{"formula": "HfSeH₂", "sg": "R3m", "case": "-0.75% equibiaxial strain in (0001)", "xc": "GW (G₀W₀@HSE06)", "computed smallest direct gap [eV]": 1.660}